Calculated properties

crystal, space group, case, theory, remark, result
an O vacancy with added 2 H near the interface of Al2SiO5 on GaN(0001), -, "0.8 Å into the amorphous Al2SiO5 from interface 1, the Ga face, (0001), of GaN against Al2SiO5", hybrid DFT (HSE06), one site in one model; a lower structure may be missing; the passivant doesn't stay bonded at the defect; its depth differs with its charge; not checked against measurements, binding energy (positive if bound) relative to 2 separate atoms of interstitial H 2.8 Å into the amorphous Al2SiO5 (Fermi level at the VBM of GaN) -2.49 eV
hexagonal La2O3, -, "complex of Al at the La position and Hf at the La position, charge +1, C1 but nearly Cs symmetry, local vibrational mode: the highest of 5, mainly a stretch of O-Al", DFT (r2SCAN), "its lab check passed, but had no case like this", harmonic vibrational frequency 702 cm-1; harmonic frequency ω with an O atom 1.81 Å away from the defect's Al labeled as ¹⁸O instead of ¹⁶O 675 cm-1
NbAs, I41md, "free-standing 0.68 nm thick (112) film, 6 atomic layers, unlike faces with the top one Nb-terminated, with 3.2 F atoms/nm² adsorbed in an ordered layer on the top face, 300 K, current along [1-10]", DFT (r2SCAN), "not checked against measurements; magnetic here, unlike the bulk, perhaps spuriously; functionals differ widely on its moments; very sensitive to the Fermi level; for the clean film: gapped, so only thermal carriers conduct and the value is very unsure", ballistic conductance relative to the clean film along the same crystal direction 3.34
amorphous ternary oxide containing gallium and zinc in a mole ratio of 1 to 5, -, "O atom (bonded to 1 Ga and 2 Zn; 3.03 Å from the defect) at interstitial H (charge +1; as a hydroxyl; nearest metals Zn at 2.4 Å, Zn at 2.4 Å, Zn at 2.5 Å, Zn at 2.5 Å and Zn at 2.7 Å)", LAK on r²SCAN geometries, "such values missed their lab check; a learned potential made the glass; the sign means little, as η is near 1", NQCC C_Q for ¹⁷O -4.14 MHz
reaction Ru(hfac)2(CO)2* → Ru(hfac)2(CO)* + CO* on Ru(0001) precovered with 3.8 NH per nm², -, "1.59 nm² cell, hfac: hexafluoroacetylacetonate", harmonic transition-state theory on RPBE//rev-vdW-DF2, "may be too fast, as any rise to the separated fragments isn't counted; the reactant is unbound in this method, so this means little", lg(k_fwd/s⁻¹) at 200 °C 12.5; lg(k_fwd/s⁻¹) at 300 °C 12.6; lg(k_fwd/s⁻¹) at 400 °C 12.6
the gas-phase protolysis Sn(N(CH3)2)4 + CH3OH → Sn(N(CH3)2)3(CH3O) + HN(CH3)2, -, -, ωB97M-V//ωB97X-D3(BJ), this method missed its lab check on activation energies, "Δ‡H at 298 K (singlet PES, referenced to separated reactants) -9.3 kJ/mol"
amorphous ternary oxide containing indium and zinc in a mole ratio of 1 to 5, -, "O atom (neighbours Zn at 1.97 Å (which has 4 O), Zn at 2.01 Å (4 O), Zn at 2.01 Å (4 O), Zn at 2.10 Å (4 O); 2.02 Å from the defect) at an O vacancy (charge +2; the missing O was bonded to 4 Zn; nearest metals Zn at 1.9 Å, Zn at 2.0 Å, Zn at 2.1 Å, Zn at 2.9 Å and Zn at 3.3 Å)", LAK with a full core hole on r²SCAN geometries, such values missed their lab check; a learned potential made the glass, E_onset(with defect) − E_onset(without defect) for the same atom's O K-edge absorption 0.48 eV; centre-of-gravity shift of the O K-edge absorption spectrum with respect to the same atom in the defect-free cell -0.18 eV
"aqueous conversion of [SnI(H2O)5]⁺ (pentagonal pyramidal, singlet) to [SnI(H2O)3]⁺ (seesaw, singlet)", -, atom balance closed with H2O(liq), PBE0-D3(BJ)/SMD//B3LYP-D4 with no outer waters, not checked against measurements; a structure keeps a stray imaginary mode, standard Gibbs free energy change at 25 °C -18.6 kJ/mol
Ta2AlC, P6_3/mmc, F diffusing interstitially, RPBE on rescaled r²SCAN geometries, not checked against measurements, classical (001) in-plane migration barrier (no ZPE) 1.38 eV; ZPE-corrected (001) in-plane migration barrier (ZPE from r2SCAN) 1.37 eV
beta-Ga2O3, C2/m, "Ag at the Ga position, charge 0, spin 1, on the Ga site with 6 O at a mean 2.00 Å, about Cs symmetry, nucleus: Ga with 6 O at 1.93 to 2.09 Å, 3.13 Å from the atom with the most spin, mean of 2 alike", hybrid DFT (HSE06), -, ⁶⁹Ga quadrupole coupling constant 12.4 MHz; η_Q 0.20; ∫(ρ↑ − ρ↓) dV over the atom's Voronoi cell -0.003 electrons; N_s↑ − N_s↓ in the atom's PAW sphere -0.002 electrons; p contribution to the site's PAW-sphere spin magnetisation -0.002 electrons
clean (110) surface of tungsten, -, "F atom (bonded to 3 W of the surface; one of 2 alike) of reacted SF4 (split into S (on W) and 4 × F (on W)), adsorbed at an areal density of 0.88/nm²", RPBE ΔSCF on r²SCAN+rVV10 geometries, "its lab check passed, but had no case like this; other products may be lower", BE(F 1s) relative to the Fermi edge with single-line experimental calibration 684.90 eV
rutile SnO2, P42/mnm, "Cr on Sn's site, charge +1, spin 1/2, about D2h symmetry, nucleus: Sn with 6 O at 2.05 to 2.14 Å, 3.72 Å from the atom with the most spin, mean of 4 alike", hybrid DFT (HSE06), the ground state is unsure; the isotropic part lacks core polarization, isotropic component of the tin-119 hyperfine tensor -59.4 MHz; anisotropic ¹¹⁹Sn hyperfine coupling constant b (A∥ = a + 2b) -3.06 MHz
amorphous In-Ga-Zn oxide (In:Ga:Zn = 3:2:1), -, "Ga atom (bonded to 4 O; to 6 O without the defect; 2.49 Å from the defect) at an O vacancy (charge +2; the missing O was bonded to 1 In, 2 Ga and 1 Zn; nearest metals Zn at 2.4 Å, Ga at 2.5 Å, In at 2.8 Å, Ga at 2.9 Å and Ga at 3.5 Å)", DFT (r2SCAN), such values missed their lab check; a learned potential made the glass, ⁷¹Ga quadrupole coupling C_Q (eQV_zz/h) -13.5 MHz; asymmetry parameter η of the electric field gradient tensor 0.65
an O vacancy with added 2 H near the interface of amorphous HfO2 on amorphous SiO2, -, 1.2 Å into the amorphous HfO2 from interface 1, HISS, one site in one model; the passivant doesn't stay bonded at the defect; the same calculation in HSE06 missed its lab check, +4/+2 trap level above the valence band edge of amorphous HfO2 3.32 eV
reaction Ni(iPr-dad)2* → Ni(iPr-dad)* + iPr-dad* on Ni(111), -, "iPr-dad: 1,4-diisopropyl-1,4-diazabutadiene", rev-vdW-DF2, "this method missed its lab check; the barrier may be far too high, as the path may not begin at the reactant's lowest pose; DFT didn't follow the whole path", activation energy from the adsorbed reactant 1.77 eV; energy of the activated complex relative to the reactant in the gas phase -1.22 eV
Al vacancy close to the SiO2/Al0.25Ga0.75N interface for the two polar orientations of Al0.25Ga0.75N, -, "5.9 Å into the Al0.25Ga0.75N from interface 1, the metal face, (0001), of Al0.25Ga0.75N against SiO2, site bonded to 4 N", TASK, one site in one model; the defect moves or rebonds away from this site; not converged with the cell's size; an unsure charge correction; a broken-symmetry spin state; the same calculation in HSE06 missed its lab check, +3/0 CTL relative to the Al0.25Ga0.75N VBM 0.24 eV
amorphous SiOₓ (x = 1.5) containing one interstitial Rh atom, -, "charge q = +2, E_F − E_VBM = E_g/2, mean of the per-cell minimum-energy sites", DD-PBE0 on r²SCAN geometries, not checked against measurements; the glass is a bond-switching model; the glass settled further in some cells; charge or spin leaves the guest in some cells, solution energy relative to an isolated Rh atom -0.29 eV
Pca2₁ HfO2 with Sc on 6.25% and V on 6.25% of the cation sites, -, "cell relaxed to zero stress, single Hf28Sc2V2O64 SQS, all units switched together via the tetragonal structure", r²SCAN+rVV10, this method missed its lab check; the tetragonal structure is distorted; real films switch at far lower fields, "intrinsic switching field from the maximum slope of the energy path, forward 11.5 MV/cm; intrinsic E_c from the steepest slope of the path (backward) 11.6 MV/cm"
gas-phase reaction of Ir(CH2CHCH2)(CO)2 with CH4 giving the oxidative-addition product IrH(CH2CHCH2)(CH3)(CO)2, -, -, transition-state theory with Eckart tunneling on PBE0-D3(BJ)//ωB97X-D3(BJ), the same calculation in ωB97M-V missed its lab check on rates; may be far slower at low pressure, log₁₀ of the rate coefficient in cm³ molecule⁻¹ s⁻¹ at 100 °C in the high-pressure limit -31.1; log₁₀ of the rate coefficient in cm³ molecule⁻¹ s⁻¹ at 200 °C in the high-pressure limit -27.3; log₁₀ of the rate coefficient in cm³ molecule⁻¹ s⁻¹ at 300 °C in the high-pressure limit -24.7; log₁₀ of the rate coefficient in cm³ molecule⁻¹ s⁻¹ at 400 °C in the high-pressure limit -22.9
gas-phase ligand exchange between HfF4 and SiCl(CH3)3 to form HfClF3 and SiF(CH3)3, -, -, ωB97X-D3(BJ), -, entropy of reaction at 298 K and 1 bar 12.7 J/(mol K); change in zero-point energy on reaction 0.2 kJ/mol
gas-phase dissociative ionization e⁻ + Co(vtms)(CO)2(NO) → Co(vtms)(CO)2 + NO⁺ + 2 e⁻, -, vtms: vinyltrimethylsilane, B2GP-PLYP-D3(BJ)//ωB97X-D3(BJ), not checked against measurements; spin-contaminated, 0 K thermochemical threshold energy 10.48 eV
B–O bond breaking by H2F3⁻(aq) in the BF2-OSi(OH)3 cluster model of borosilicate glass, -, "associative attack at 1 molar etchant, with 3 more water molecules included explicitly", ωB97M-V/SMD//B3LYP-D4, "this method missed its lab check; in ωB97M-V/SMD it lies below a neighboring minimum, so is no barrier from that side", Gibbs free energy change from the isolated reactants to the second transition state (hydrogen transfer) at 25 °C -22.1 kJ/mol
TiC, Fm-3m, "Ir migration by the vacancy mechanism, on Ti's site, paired with a vacancy of Ti", PBEsol on r²SCAN geometries, not checked against measurements, solute–vacancy binding energy (positive = attractive) 0.86 eV
(0001) face of 4H-SiC with one hydrogen atom bonded to every surface silicon atom, -, "etch step (*C)3Si• + CH3Cl(g) → (*C)3SiCl + CH3(g) (the dangling bond taking Cl from CH3Cl), 0.98 nm² surface cell", transition-state theory on HSE06-D3(BJ)//r²SCAN+rVV10, this method missed its lab check on barriers; on the hexagonally stacked one of this polytype's two terraces; semilocal DFT tends to lower or remove radicals' barriers, common logarithm of the rate in s⁻¹ per empty site for crossing the barrier from the gas at 1 Torr and 25 °C 4.4; common logarithm of the rate in s⁻¹ per empty site for crossing the barrier from the gas at 1 Torr and 250 °C 3.9; common logarithm of the rate in s⁻¹ per empty site for crossing the barrier from the gas at 1 Torr and 600 °C 3.9; log₁₀ of the surface reaction rate constant k (s⁻¹) from the adsorbed state at 25 °C 9.9; log₁₀ of the surface reaction rate constant k (s⁻¹) from the adsorbed state at 250 °C 10.7; log₁₀ of the surface reaction rate constant k (s⁻¹) from the adsorbed state at 600 °C 11.2